First-principles data

Ca1 Ge2 Ir1 Mn1 (I-4m2), (100) slab, 4.0 Å thick | r²SCAN | surface energy: 1.21 J/m2
SrIn2N2 (P63/mmc), (11-20) surface, 7.0 Å film | LDA (remark: doubtful: it includes the strain energy of another functional's geometry) | surface energy: 1.28 J/m2
Al2 La1 Y1 (P4/mmm), (110) slab, 5.2 Å thick | PET-MAD-S 1.6 (machine-learned potential) | surface energy: 1.04 J/m2
Fe1 Mn2 (C2/c), (001) slab, 5.9 Å thick | r²SCAN (remark: doubtful) | surface energy: 3.18 J/m2
tetragonal CsAuBr3 perovskite, (100) slab, 3.8 Å thick | PBEsol | surface energy: 0.15 J/m2
Co2Cu2Al (I4/mmm), (001) surface, 14.2 Å film | SevenNet-l3i5 (machine-learned potential) | surface energy: 1.05 J/m2
C1 N4 Ti5 (I4/mmm), (110) slab, 8.4 Å thick | PBEsol | surface energy: 1.57 J/m2
NbCuSn (Pnma), (010) surface, 7.8 Å film | optPBE-vdW (remark: doubtful: it includes the strain energy of another functional's geometry) | surface energy: 1.61 J/m2
Y2CuGa (Fm-3m), (110) surface, 9.9 Å film | r²SCAN | surface energy: 1.16 J/m2
F1 H4 Na5 (C2/m), (100) slab, 9.7 Å thick | HSE06 | surface energy: 0.72 J/m2
Al3 In1 P2 Sb2 (P3m1), (11-20) slab, 8.3 Å thick | SevenNet-l3i5 (machine-learned potential) | surface energy: 0.51 J/m2
Ir2ZnGa (P4/mmm), (110) surface, 12.7 Å film | LDA (remark: doubtful: it includes the strain energy of another functional's geometry) | surface energy: 2.26 J/m2
B4 Mn2 Mo1 (Immm), (100) slab, 7.5 Å thick | PET-OMat-S (machine-learned potential) | surface energy: 2.96 J/m2
Ag1 Au1 Ta1 (P4/nmm), (110) slab, 8.1 Å thick | EAM (force field) | surface energy: 1.24 J/m2
ScPt2In (Fm-3m), (110) surface, 6.9 Å film | HSE06 (remark: doubtful: it includes the strain energy of another functional's geometry) | surface energy: 1.17 J/m2
Br5 Cs1 Rb4 (Immm), (010) slab, 10.4 Å thick | HSE06 | surface energy: 0.09 J/m2
Al2 Ba1 Te4 (P4/nbm), (100) slab, 4.2 Å thick | BEEF-vdW (remark: doubtful: it includes the strain energy of another functional's geometry) | surface energy: 0.24 J/m2
Al5 Cu3 (C2/m), (100) slab, 4.6 Å thick | PBEsol | surface energy: 1.24 J/m2
RbSb (P21/c), (010) surface, 10.7 Å film | PBEsol | surface energy: 0.33 J/m2
beta-NaGaO2, (010) slab, 10.8 Å thick | PBEsol | surface energy: 1.14 J/m2
Ge2 Mg1 Sr1 Zn1 (I-4m2), (100) slab, 6.6 Å thick | PET-MAD-S 1.6 (machine-learned potential) | surface energy: 1.04 J/m2
Ni7Al3 (C2/m), (010) surface, 5.4 Å film | WC (remark: doubtful: it includes the strain energy of another functional's geometry) | surface energy: 2.59 J/m2
Cu2InAlS2Se2 (C2), (100) surface, 5.5 Å film | MACE-MPA-0 (machine-learned potential) | surface energy: 0.67 J/m2
F6 Mg1 Pd1 (R-3), (10-10) slab, 5.8 Å thick | r2SCAN+D3(BJ)-ATM | surface energy: 1.19 J/m2